Relaxed structures from a DFT study of a Ge dangling bond (backed by two Si and one Ge) near the interface of SiO2 on relaxed Si0.5Ge0.5(001)

They can include metastable forms and reference structures, such as a clean host or a free molecule. Learned potentials proposed many of the starting structures, and made any amorphous part.

A reaction's end (Ge47H4O72Si89, charge +1, net moment 1 μB), relaxed in r2SCAN:
212
Lattice="11.1006 0 0 0 11.1006 0 0.0499 0.6202 30.3851" pbc="T T T"
O 10.478 5.518 0.132
O 10.97 0.372 0.328
O 5.385 9.195 0.407
Ge 6.657 1.166 0.521
Ge 1.702 7.331 0.477
O 3.546 10.969 0.453
Si 4.707 4.787 0.704
Si 6.626 6.307 0.735
Si 0.977 1.482 0.806
Si 9.942 10.287 0.811
Si 9.535 4.448 0.906
Si 5.867 8.311 1.703
Si 2.725 0.333 1.827
Ge 5.647 2.939 1.913
Si 2.865 5.749 1.876
Ge 0.125 8.577 1.921
Si 8.247 0.173 2.048
Ge 10.986 3.041 2.112
Si 8.211 5.661 2.317
Ge 4.25 7.191 3.222
Ge 4.146 1.6 3.287
Si 1.472 4.389 3.302
Ge 9.751 7.186 3.342
Si 6.996 9.748 3.295
Si 1.55 9.904 3.297
Ge 9.612 1.577 3.459
Si 6.955 4.177 3.542
Ge 5.551 11.188 4.634
Ge 0.057 0.131 4.689
Si 2.807 3.003 4.701
Ge 0.052 5.726 4.709
Ge 5.529 5.687 4.726
Si 2.88 8.541 4.689
Si 8.391 8.533 4.757
Si 8.344 2.93 4.919
Ge 6.952 1.465 6.143
Ge 1.454 1.571 6.083
Si 4.135 4.344 6.131
Si 9.756 4.356 6.147
Ge 1.486 7.134 6.078
Ge 7.015 7.084 6.093
Si 4.183 9.887 6.107
Si 9.749 9.893 6.123
Ge 0.063 2.977 7.504
Ge 5.571 2.96 7.491
Si 2.787 5.705 7.501
Si 8.367 5.695 7.506
Ge 0.069 8.531 7.495
Ge 5.609 8.53 7.476
Si 2.814 11.249 7.477
Si 8.37 11.218 7.513
Ge 4.161 1.555 8.887
Ge 9.732 1.553 8.878
Si 1.452 4.34 8.894
Si 7.01 4.316 8.879
Ge 4.178 7.114 8.858
Ge 9.732 7.111 8.876
Si 1.471 9.895 8.89
Si 7.01 9.875 8.888
Ge 5.583 5.69 10.246
Si 8.365 8.524 10.249
Si 2.822 2.988 10.261
Si 8.383 2.964 10.262
Ge 0.018 5.67 10.272
Si 2.831 8.518 10.264
Ge 0.059 11.252 10.283
Ge 5.609 11.257 10.271
Si 4.176 4.334 11.647
Ge 1.463 7.072 11.636
Ge 7.012 7.105 11.627
Si 4.198 9.885 11.637
Si 9.717 9.876 11.625
Ge 1.474 1.606 11.672
Ge 7.033 1.58 11.679
Si 9.719 4.308 11.676
Ge 5.63 3.05 13.047
Si 8.33 5.668 13.017
Ge 5.609 8.526 13.023
Ge 11.089 8.457 12.97
Si 8.409 11.247 13.039
Si 2.875 11.282 13.002
Ge 0.056 3.006 13.105
Si 2.787 5.637 13.051
Si 1.382 9.915 14.219
Ge 4.263 1.591 14.422
Ge 4.189 7.038 14.374
Ge 9.717 7.003 14.404
Si 7.067 9.854 14.393
Ge 9.731 1.579 14.471
Si 6.963 4.445 14.506
Si 1.485 4.313 14.561
Si 2.934 8.713 15.457
Si 8.35 3.046 15.801
Si 8.383 8.456 15.759
Ge 0.118 11.222 15.778
Ge 5.81 11.304 15.782
Si 2.835 2.867 15.909
Ge 0.026 5.689 15.95
Ge 5.541 5.821 15.971
H 2.06 7.93 16.62
Ge 3.871 10.336 16.852
Si 2.04 0.842 16.988
Si 10.142 9.461 16.953
Si 7.156 1.617 17.178
Si 0.589 7.665 17.211
Si 4.209 4.273 17.261
Si 6.956 7.319 17.268
Ge 9.814 4.146 17.361
H 10.821 3.084 17.822
O 8.372 0.972 18.097
O 7.648 6.213 18.231
O 6.359 8.467 18.283
Si 5.469 2.634 18.432
O 3.248 5.1 18.355
O 9.752 9.868 18.498
O 1.838 0.703 18.64
O 4.317 1.518 18.796
O 0.919 7.655 18.814
Si 8.767 5.436 19.095
Si 8.87 11.021 19.224
O 0.857 5.176 19.544
Si 2.887 1.536 19.563
O 2.227 2.994 19.56
Si 2.348 4.575 19.609
O 9.787 6.55 19.701
Si 6.497 9.102 19.774
O 7.525 10.348 19.827
O 6.078 3.089 19.858
Si 0.282 6.64 19.916
O 9.805 0.667 20.325
O 5.025 9.6 20.267
O 8.051 4.716 20.353
O 7.019 7.982 20.84
Si 6.614 4.198 20.892
O 5.524 5.392 20.926
O 2.958 4.965 21.039
O 3.147 1.049 21.061
O 3.816 7.409 21.069
O 0.674 7.107 21.391
Si 4.25 8.901 21.525
Si 4.141 5.907 21.575
Si 10.38 11.393 21.805
O 2.96 9.737 21.992
O 9.943 9.853 22.003
O 0.882 11.458 22.039
Si 2.478 11.271 22.238
O 6.79 3.472 22.304
Si 6.791 7.975 22.454
O 5.359 8.717 22.716
O 9.668 1.23 22.895
O 6.822 6.472 23.03
Si 0.496 6.871 22.98
O 4.141 5.821 23.184
O 7.946 8.751 23.227
O 10.998 5.41 23.297
Si 9.499 9.096 23.352
O 10.512 7.885 23.575
O 3.028 0.632 23.681
O 1.906 7.079 23.72
Si 6.461 3.062 23.83
O 5.054 2.291 23.932
O 9.694 3.446 24.192
Si 9.17 1.947 24.252
O 7.561 1.99 24.32
Si 3.175 6.338 24.384
Si 10.054 4.954 24.532
Si 7.121 5.932 24.538
O 9.581 10.012 24.64
Si 3.969 1.415 24.749
O 6.488 4.444 24.692
O 8.721 5.851 24.692
O 2.739 5.058 25.247
O 3.935 7.409 25.311
O 3.04 2.466 25.539
O 9.722 1.252 25.605
O 6.513 6.999 25.6
O 4.666 11.528 25.84
O 10.867 5.051 25.914
Si 10.117 10.815 25.893
O 0.625 10.667 26.028
Si 3.133 3.89 26.279
Si 5.176 7.58 26.337
O 5.239 9.136 26.784
O 4.583 4.15 26.942
Si 4.479 10.534 27.122
O 9.441 10.203 27.23
O 2.887 10.297 27.313
Si 1.415 10.914 27.427
O 2.122 3.877 27.512
Si 10.604 5.031 27.5
O 1.35 1.388 27.728
O 4.954 6.672 27.657
O 9.101 5.55 27.822
O 10.792 3.523 28.103
Si 5.147 5.122 28.101
O 0.568 6.061 28.172
Si 1.168 2.869 28.311
O 6.697 4.692 28.256
O 5.005 11.157 28.54
Si 10.134 9.681 28.595
O 0.598 10.147 28.596
O 10.18 8.088 28.787
Si 7.967 5.387 28.959
Si 0.171 7.041 29.401
O 4.404 4.959 29.532
O 7.44 6.789 29.629
H 7.434 2.3 29.673
O 9.316 10.331 29.823
O 1.598 2.856 29.861
O 8.58 4.44 30.143
Si 5.058 11.271 30.178
H 2.783 8.953 30.349

A reaction's end (Ge47H4O72Si89, charge +1, net moment 1 μB), relaxed in r2SCAN:
212
Lattice="11.1006 0 0 0 11.1006 0 0.0499 0.6202 30.3851" pbc="T T T"
O 10.476 5.52 0.151
O 10.957 0.369 0.33
O 5.37 9.188 0.419
Ge 6.65 1.16 0.53
Ge 1.701 7.328 0.495
O 3.537 10.967 0.45
Si 4.703 4.783 0.699
Si 6.621 6.3 0.736
Si 0.964 1.481 0.801
Si 9.935 10.281 0.817
Si 9.529 4.442 0.911
Si 5.857 8.3 1.711
Si 2.711 0.329 1.822
Ge 5.633 2.932 1.915
Si 2.859 5.736 1.88
Ge 0.114 8.57 1.929
Si 8.236 0.162 2.055
Ge 10.974 3.031 2.118
Si 8.198 5.649 2.321
Ge 4.238 7.179 3.23
Ge 4.129 1.592 3.287
Si 1.459 4.38 3.305
Ge 9.735 7.177 3.344
Si 6.982 9.738 3.3
Si 1.536 9.9 3.301
Ge 9.598 1.567 3.465
Si 6.938 4.167 3.546
Ge 5.529 11.175 4.634
Ge 0.038 0.12 4.696
Si 2.788 2.989 4.705
Ge 0.033 5.714 4.71
Ge 5.511 5.674 4.734
Si 2.861 8.529 4.693
Si 8.372 8.519 4.762
Si 8.325 2.917 4.923
Ge 6.928 1.45 6.142
Ge 1.433 1.56 6.088
Si 4.114 4.33 6.136
Si 9.736 4.346 6.149
Ge 1.462 7.121 6.083
Ge 6.994 7.072 6.099
Si 4.162 9.876 6.11
Si 9.727 9.879 6.127
Ge 5.544 2.939 7.492
Ge 0.04 2.966 7.507
Si 2.761 5.688 7.504
Si 8.344 5.681 7.51
Ge 0.038 8.513 7.501
Ge 5.584 8.515 7.48
Si 2.788 11.232 7.481
Si 8.341 11.201 7.514
Ge 4.13 1.539 8.892
Ge 9.701 1.54 8.871
Si 1.426 4.327 8.904
Si 6.983 4.298 8.874
Ge 4.147 7.101 8.859
Ge 9.699 7.096 8.89
Si 1.442 9.875 8.891
Si 6.983 9.859 8.895
Ge 5.548 5.665 10.235
Si 2.79 2.966 10.272
Si 8.356 2.95 10.26
Ge 11.094 5.66 10.282
Si 2.796 8.495 10.269
Si 8.324 8.503 10.268
Ge 0.018 11.232 10.27
Ge 5.573 11.233 10.274
Ge 6.958 7.07 11.634
Si 4.162 9.862 11.642
Si 9.692 9.858 11.628
Ge 1.426 1.575 11.666
Ge 6.999 1.564 11.667
Si 4.145 4.325 11.65
Si 9.692 4.292 11.676
Ge 1.433 7.058 11.658
Ge 5.614 3.046 13.036
Si 8.31 5.659 13.016
Ge 5.516 8.454 13.039
Ge 11.074 8.466 12.99
Si 2.808 11.236 12.996
Si 8.373 11.236 13.026
Ge 0.028 2.986 13.101
Si 2.763 5.618 13.071
Si 7.067 9.764 14.332
Si 1.39 9.873 14.292
Ge 4.177 1.624 14.363
Ge 9.702 6.993 14.4
Ge 9.713 1.545 14.459
Si 6.932 4.447 14.501
Ge 4.067 7.05 14.463
Si 1.44 4.301 14.568
Ge 5.433 10.985 15.506
Si 2.572 8.43 15.731
Si 8.368 3.059 15.756
Si 8.381 8.441 15.775
Ge 0.064 11.197 15.79
Si 2.798 2.85 15.926
Ge 0.036 5.729 15.955
Ge 5.518 5.821 15.965
H 6.517 0.543 16.68
Ge 3.65 10.172 16.883
Si 1.973 0.831 17.005
Si 10.167 9.4 16.974
Si 0.785 7.722 17.114
Si 7.307 1.762 17.328
Ge 9.828 4.164 17.332
Si 4.211 4.261 17.25
Si 6.941 7.314 17.269
H 10.807 3.079 17.795
O 8.501 1.072 18.193
O 7.632 6.208 18.233
O 3.272 5.114 18.339
O 6.371 8.483 18.281
Si 5.459 2.644 18.471
O 9.77 9.86 18.51
O 1.829 0.719 18.667
O 4.351 1.475 18.784
O 1.029 7.63 18.754
Si 8.784 5.448 19.068
Si 8.939 11.025 19.261
O 2.307 3.004 19.548
O 0.876 5.159 19.522
Si 2.918 1.528 19.561
Si 2.377 4.588 19.595
O 9.825 6.568 19.626
Si 0.326 6.652 19.842
Si 6.527 9.127 19.767
O 7.549 10.384 19.8
O 6.046 3.11 19.9
O 8.075 4.719 20.332
O 5.059 9.626 20.27
O 9.873 0.658 20.362
O 7.061 8.015 20.833
Si 6.638 4.227 20.9
O 5.559 5.429 20.924
O 2.984 4.993 21.023
O 3.179 1.055 21.063
O 3.848 7.431 21.065
O 0.679 7.101 21.341
Si 4.285 8.919 21.524
Si 4.168 5.928 21.568
Si 10.43 11.394 21.847
O 2.993 9.747 21.996
O 9.994 9.854 22.023
O 0.927 11.475 22.084
O 6.828 3.506 22.314
Si 2.522 11.281 22.25
Si 6.825 7.992 22.447
O 5.394 8.733 22.713
O 9.699 1.23 22.925
Si 0.518 6.857 22.931
O 6.853 6.487 23.019
O 4.171 5.822 23.176
O 7.978 8.763 23.225
O 11.021 5.398 23.272
Si 9.536 9.083 23.358
O 10.537 7.861 23.552
O 3.084 0.634 23.688
O 1.931 7.067 23.671
Si 6.49 3.087 23.837
O 5.088 2.309 23.942
O 9.747 3.445 24.237
O 7.591 2.018 24.328
Si 9.2 1.955 24.278
Si 3.192 6.341 24.366
Si 10.088 4.969 24.526
Si 7.146 5.952 24.53
O 6.507 4.468 24.698
O 8.746 5.856 24.674
O 9.619 9.984 24.654
Si 4.006 1.431 24.759
O 2.751 5.068 25.238
O 3.949 7.416 25.294
O 3.057 2.476 25.532
O 9.726 1.236 25.625
O 6.534 7.021 25.587
O 10.895 5.109 25.909
Si 10.134 10.801 25.905
O 4.693 11.55 25.86
O 0.642 10.664 26.039
Si 3.143 3.9 26.273
Si 5.189 7.589 26.322
O 5.249 9.143 26.774
O 4.594 4.158 26.934
Si 4.495 10.54 27.128
O 9.454 10.189 27.239
O 2.903 10.304 27.319
Si 1.429 10.916 27.437
O 2.135 3.88 27.508
Si 10.616 5.046 27.492
O 4.969 6.679 27.641
O 1.364 1.391 27.73
O 9.111 5.561 27.819
O 10.796 3.526 28.065
Si 5.158 5.13 28.092
O 6.707 4.697 28.249
O 0.581 6.052 28.196
Si 1.17 2.876 28.3
Si 10.148 9.676 28.605
O 0.609 10.151 28.607
O 5.018 11.151 28.551
O 10.195 8.084 28.796
Si 7.976 5.391 28.954
Si 0.178 7.035 29.42
O 4.41 4.969 29.521
O 7.443 6.787 29.633
H 7.425 2.296 29.682
O 9.317 10.321 29.826
O 1.574 2.867 29.858
O 8.587 4.437 30.134
Si 5.054 11.265 30.188
H 2.782 8.95 30.367

A reaction's end (Ge47H4O72Si89, charge +1, net moment 1 μB), relaxed in r2SCAN:
212
Lattice="11.1006 0 0 0 11.1006 0 0.0499 0.6202 30.3851" pbc="T T T"
O 10.454 5.534 0.134
O 10.952 0.364 0.331
O 5.369 9.186 0.422
Ge 6.643 1.159 0.528
Ge 1.688 7.326 0.485
O 3.533 10.963 0.455
Si 4.697 4.784 0.703
Si 6.617 6.3 0.739
Si 0.961 1.476 0.796
Si 9.927 10.277 0.811
Si 9.525 4.448 0.905
Si 5.855 8.3 1.715
Si 2.708 0.329 1.825
Ge 5.63 2.932 1.916
Si 2.852 5.741 1.88
Ge 0.108 8.569 1.927
Si 8.232 0.163 2.051
Ge 10.976 3.036 2.108
Si 8.197 5.649 2.322
Ge 4.233 7.182 3.231
Ge 4.127 1.592 3.29
Si 1.458 4.382 3.306
Ge 9.733 7.177 3.348
Si 6.981 9.741 3.304
Si 1.532 9.899 3.301
Ge 9.597 1.572 3.458
Si 6.936 4.168 3.547
Ge 5.532 11.179 4.64
Ge 0.036 0.125 4.693
Si 2.789 2.994 4.707
Ge 0.035 5.717 4.715
Ge 5.51 5.677 4.734
Si 2.859 8.534 4.696
Si 8.373 8.523 4.765
Si 8.326 2.92 4.923
Ge 6.933 1.456 6.149
Ge 1.432 1.563 6.089
Si 4.116 4.335 6.14
Ge 1.464 7.125 6.089
Ge 6.994 7.075 6.101
Si 4.163 9.879 6.115
Si 9.73 9.884 6.129
Si 9.737 4.348 6.152
Ge 5.55 2.949 7.499
Ge 0.044 2.971 7.512
Si 2.767 5.695 7.511
Si 8.345 5.684 7.513
Ge 0.042 8.52 7.506
Ge 5.587 8.519 7.486
Si 2.788 11.238 7.483
Si 8.348 11.205 7.521
Ge 4.129 1.547 8.891
Ge 9.713 1.542 8.881
Si 1.43 4.334 8.909
Si 6.989 4.306 8.887
Ge 4.157 7.103 8.872
Ge 9.701 7.102 8.891
Si 1.45 9.879 8.9
Si 6.989 9.863 8.899
Si 2.798 2.979 10.278
Si 8.365 2.952 10.265
Ge 5.562 5.677 10.26
Ge 11.096 5.669 10.285
Si 2.807 8.504 10.281
Si 8.328 8.506 10.276
Ge 0.035 11.238 10.287
Ge 5.57 11.239 10.267
Si 9.698 9.864 11.633
Ge 1.453 1.581 11.681
Ge 6.989 1.572 11.658
Si 4.152 4.33 11.666
Si 9.7 4.298 11.68
Ge 1.441 7.061 11.664
Ge 6.966 7.092 11.665
Si 4.178 9.867 11.654
Si 8.318 5.66 13.026
Ge 11.077 8.466 13.001
Si 8.339 11.219 13.011
Si 2.865 11.272 13.017
Ge 0.05 2.996 13.102
Ge 5.617 3.045 13.052
Si 2.77 5.626 13.085
Ge 5.537 8.49 13.076
Si 1.457 9.87 14.268
Ge 4.273 1.569 14.424
Ge 9.63 1.61 14.4
Ge 9.723 6.973 14.416
Si 7.038 9.814 14.4
Si 6.941 4.445 14.512
Ge 4.074 7.072 14.466
Si 1.453 4.3 14.585
Ge 10.947 11.035 15.581
Si 8.315 3.044 15.817
Si 8.362 8.404 15.759
Si 2.625 8.482 15.755
Ge 5.761 11.239 15.793
Si 2.881 2.883 15.909
Ge 0.05 5.711 15.987
Ge 5.511 5.825 15.96
H 0.713 0.894 16.651
Ge 3.856 10.159 16.879
Si 10.138 9.304 16.998
Si 2.273 0.855 17.092
Si 0.836 7.717 17.119
Si 7.15 1.555 17.161
Si 4.247 4.268 17.278
Si 6.933 7.288 17.271
Ge 9.811 4.147 17.363
H 10.8 3.07 17.832
O 8.389 0.91 18.055
O 7.623 6.186 18.239
O 6.354 8.455 18.279
Si 5.539 2.649 18.434
O 3.269 5.058 18.378
O 9.793 9.832 18.514
O 1.958 0.678 18.71
O 1.084 7.644 18.758
O 4.371 1.58 18.882
Si 8.797 5.476 19.093
Si 8.895 10.993 19.21
O 0.862 5.178 19.528
O 2.215 2.985 19.629
Si 2.346 4.57 19.628
O 9.842 6.633 19.567
Si 2.948 1.563 19.655
O 6.269 3.136 19.79
Si 0.337 6.682 19.834
Si 6.507 9.091 19.769
O 7.549 10.325 19.819
O 9.828 0.66 20.3
O 5.044 9.605 20.27
O 8.123 4.834 20.424
O 7.025 7.966 20.829
Si 6.685 4.236 20.888
O 5.527 5.364 20.904
O 3.216 1.079 21.147
O 2.951 4.987 21.053
O 3.855 7.409 21.083
O 0.666 7.129 21.338
Si 4.277 8.904 21.533
Si 4.163 5.899 21.577
Si 10.407 11.403 21.786
O 2.984 9.737 22
O 9.956 9.871 21.998
O 0.914 11.458 22.018
O 6.81 3.472 22.288
Si 2.502 11.265 22.272
Si 6.81 7.965 22.444
O 5.393 8.73 22.72
O 9.712 1.258 22.872
Si 0.516 6.88 22.928
O 6.816 6.46 23.015
O 4.173 5.799 23.187
O 7.985 8.714 23.207
O 10.999 5.43 23.267
Si 9.527 9.098 23.341
O 10.569 7.913 23.562
O 3.031 0.603 23.73
O 1.939 7.063 23.654
Si 6.481 3.053 23.812
O 5.078 2.27 23.921
Si 9.201 1.96 24.234
O 9.714 3.463 24.193
O 7.59 1.987 24.294
Si 3.186 6.331 24.364
Si 10.065 4.979 24.512
Si 7.123 5.926 24.525
O 9.569 10.012 24.633
O 6.506 4.431 24.682
O 8.725 5.866 24.668
Si 3.992 1.415 24.76
O 2.73 5.065 25.238
O 3.933 7.408 25.298
O 3.061 2.479 25.528
O 9.751 1.257 25.583
O 6.509 6.99 25.587
O 10.87 5.092 25.899
Si 10.123 10.816 25.88
O 4.691 11.545 25.863
O 0.629 10.647 26.016
Si 3.135 3.901 26.272
Si 5.174 7.58 26.324
O 5.242 9.136 26.769
O 4.584 4.168 26.932
Si 4.486 10.532 27.125
O 9.444 10.219 27.224
O 2.891 10.298 27.302
Si 1.417 10.911 27.412
O 2.126 3.875 27.505
Si 10.601 5.039 27.484
O 1.347 1.388 27.697
O 4.954 6.683 27.653
O 9.097 5.554 27.816
O 10.786 3.522 28.063
Si 5.145 5.133 28.098
O 0.565 6.051 28.182
Si 1.16 2.866 28.287
O 6.694 4.698 28.254
Si 10.137 9.688 28.586
O 0.6 10.157 28.59
O 5.003 11.139 28.552
O 10.186 8.093 28.766
Si 7.966 5.389 28.956
Si 0.162 7.041 29.4
O 4.398 4.966 29.527
O 7.437 6.787 29.635
H 7.419 2.295 29.68
O 1.571 2.844 29.844
O 9.311 10.322 29.817
O 8.579 4.436 30.136
Si 5.047 11.261 30.188
H 2.771 8.949 30.365
